Calculated properties

Formula  System  Theory  Remark  d_F-Xe [Å]  z coordinate relative to the highest non-hydrogen atom of the slab without adsorbate [Å]
fluorinated monoclinic HfO2(-111) surface (18.3 F/nm²)  F atom (bonded to Xe) of intact adsorbed XeF2, coverage 0.76 per nm²  r2SCAN+rVV10  the surface is metastable, as it has a lower form; a bond of the surface opens  1.93  2.9